Compound & Space group & Case & Functional & Remark & Result \\
\hline
cristobalite-type BPO$_4$ & I$\bar{4}$ & neutral vacant phosphorus site (Va$_{P}$), 30-atom host supercell & r²SCAN & - & net spin moment of the cell 1 μB; largest spin moment on one atom 0.203 μB \\
wurtzite AlN & P6$_3$mc & neutral interstitial nitrogen (N$_{i}$), biaxially strained by -0.5% in the (0001) plane, cell of 36 atoms & PBEsol+D3 & - & net spin moment of the cell 1 μB; largest spin moment on one atom 0.586 μB \\
BiSbS$_3$ & Cm & neutral vacant antimony site (Va$_{Sb}$) (5-fold site), 30-atom host supercell & PBE+D3(BJ) & doubtful: the moment doesn't fit the electron count, so bands are partly filled on this k-mesh & net spin moment of the cell 0.622 μB; largest spin moment on one atom 0.054 μB \\
ordered HfS$_{1.5}$Se$_{0.5}$ & P3m1 & niobium incorporated on the hafnium sublattice (Nb$_{Hf}$) (next to 6 S), 1-in-8 doping, with -1.5% equibiaxial strain parallel to (0001) & DFT-LDA & doubtful & net spin moment of the cell 0.001 μB; largest spin moment on one atom 0.000 μB \\
β-Li$_3$Sb & - & neutral vacant lithium site (Va$_{Li}$) (next to 8 Li), 32-atom host supercell & HSEsol & doubtful & net spin moment of the cell 0.246 μB; largest spin moment on one atom 0.017 μB \\
β-Si$_3$N$_4$ & P6$_3$/m & carbon incorporated on the nitrogen sublattice (C$_{N}$) (site 2 of 2), 1/16 substitution & DFT-LDA & - & net spin moment of the cell 1 μB; largest spin moment on one atom 0.651 μB \\
NbVO$_5$ & Cc & neutral copper interstitial (Cu$_{i}$), 28-atom host supercell & GGA-PBEsol & - & net spin moment of the cell 1 μB; largest spin moment on one atom 0.417 μB \\
Be$_3$CuO$_4$ & Amm2 & fluorine incorporated on the oxygen sublattice (F$_{O}$) (next to 4 Be), 1/16 substitution & GGA-PBEsol & - & net spin moment of the cell 0.002 μB; largest spin moment on one atom 0.003 μB \\
HfSnS2Se2 & P3m1 & Bi substituting for Sn, 1 in 4 & PBE+D3(BJ) & doubtful: the moment doesn't fit the electron count, so bands are partly filled on this k-mesh & net spin moment of the cell 0.556 μB; largest spin moment on one atom 0.056 μB \\
NaCdP & P6$_3$mc & lithium incorporated on the cadmium sublattice (Li$_{Cd}$), 1/8 substitution & r²SCAN & doubtful & net spin moment of the cell 0.153 μB; largest spin moment on one atom 0.019 μB \\
GaIn3N4 & P-43m & neutral Ga vacancy, 32-atom cell & GGA-PBEsol & - & net spin moment of the cell 3.001 μB; largest spin moment on one atom 0.665 μB \\
BP & R3m & C substituting for P, 1 in 25 & r²SCAN & doubtful & net spin moment of the cell 0.486 μB; largest spin moment on one atom 0.018 μB \\
Sc$_2$CSe & R3m & neutral vacant scandium site (Va$_{Sc}$) (7-fold site), 28-atom host supercell & PW91 & - & net spin moment of the cell 3 μB; largest spin moment on one atom 1.289 μB \\
GaTaC$_2$ & R3m & neutral gallium antisite on the tantalum site (Ga$_{Ta}$), 28-atom host supercell & GGA-PBEsol & doubtful & net spin moment of the cell 0.005 μB \\
BN & - & silicon incorporated on the boron sublattice (Si$_{B}$) in a sheet, 1/16 substitution & GGA-PBE & - & net spin moment of the cell 1 μB; largest spin moment on one atom 0.242 μB \\
cubic SrF2 & Fm-3m & Se substituting for F, 1 in 16 & mBJ & - & net spin moment of the cell 1 μB; largest spin moment on one atom 0.691 μB \\
MgAl2O4 & R3m & Sn substituting for Al (4-fold site), 1 in 8 & r²SCAN & - & net spin moment of the cell 0.993 μB; largest spin moment on one atom 0.309 μB \\
epsilon-In$_2$S$_3$ & - & lead incorporated on the indium sublattice (Pb$_{In}$), 1/12 substitution & PBE0 & doubtful & net spin moment of the cell 0.500 μB; largest spin moment on one atom 0.061 μB \\
Mo4S7Se & P3m1 & As substituting for S (site 3 of 7), 14.3% As & DFT-LDA & doubtful & net spin moment of the cell 0.000 μB; largest spin moment on one atom 0.000 μB \\
ordered MoS$_{1.5}$Se$_{0.5}$ & P3m1 & phosphorus incorporated on the sulfur sublattice (P$_{S}$) (site 1 of 3), 16.7% P-doped & HSE03 & doubtful & net spin moment of the cell 0.140 μB; largest spin moment on one atom 0.112 μB \\
ordered In$_{0.5}$Ga$_{0.25}$Al$_{0.25}$P & P3m1 & mercury incorporated on the aluminum sublattice (Hg$_{Al}$), 1/4 substitution & DFT-LDA & doubtful & net spin moment of the cell 0.001 μB; largest spin moment on one atom 0.000 μB \\
ordered Sn$_{0.5}$Ge$_{1.5}$SiN$_4$ & Pm & neutral interstitial nitrogen (N$_{i}$), 28-atom host supercell & GGA-PBEsol & - & net spin moment of the cell 1 μB; largest spin moment on one atom 0.233 μB \\
MnZn2Te3 & Cm & Bi substituting for Te (next to 2 Mn and 2 Zn), 1 in 18 & r²SCAN & - & net spin moment of the cell 1 μB; largest spin moment on one atom 4.351 μB \\
CsFeS$_2$ & Imm2 & phosphorus incorporated on the sulfur sublattice (P$_{S}$) (6-fold site), 1/16 substitution & vdW-DF-C09 & - & net spin moment of the cell 1 μB; largest spin moment on one atom 2.937 μB \\
Cd$_2$PI & P3m1 & neutral vacant phosphorus site (Va$_{P}$), 36-atom host supercell & revTPSS & doubtful: the moment doesn't fit the electron count, so bands are partly filled on this k-mesh & net spin moment of the cell 0.750 μB; largest spin moment on one atom 0.057 μB \\
ordered In$_{0.5}$Ga$_{0.5}$Se$_{0.75}$Te$_{0.25}$ & P3m1 & neutral vacant selenium site (Va$_{Se}$) (site 2 of 3), (0001) biaxial strain ε = -3% (indexed on the ordered crystal's axes), 32 atoms per cell & PBE+D3(BJ) & doubtful & net spin moment of the cell 0.215 μB; largest spin moment on one atom 0.011 μB \\
GaIn3PAs3 & Amm2 & neutral As interstitial, 32-atom cell & GGA-PBE & doubtful & net spin moment of the cell 0.258 μB; largest spin moment on one atom 0.054 μB \\
LiSrTiH$_6$ & F$\bar{4}$3m & tin incorporated on the titanium sublattice (Sn$_{Ti}$), 1/4 substitution & GGA-PBEsol & - & net spin moment of the cell 4 μB; largest spin moment on one atom 0.940 μB \\
GeSb$_2$S$_2$Te$_2$ & R3m & neutral vacant antimony site (Va$_{Sb}$) (site 1 of 2), 28-atom host supercell & PBE+rVV10L & doubtful & net spin moment of the cell 0.104 μB; largest spin moment on one atom 0.016 μB \\
CoPtNiAl$_3$ & C2/m & gold incorporated on the platinum sublattice (Au$_{Pt}$), 1/4 substitution & r²SCAN & doubtful & net spin moment of the cell 6.216 μB \\
beta-InSe & P63/mmc & neutral In vacancy, 32-atom cell & GGA-PBE & doubtful & net spin moment of the cell 0.355 μB; largest spin moment on one atom 0.019 μB \\
Bi$_2$Te$_3$ & - & neutral vacant bismuth site (Va$_{Bi}$) in a sheet, 35-atom host supercell & HSE & - & net spin moment of the cell 1 μB; largest spin moment on one atom 0.233 μB \\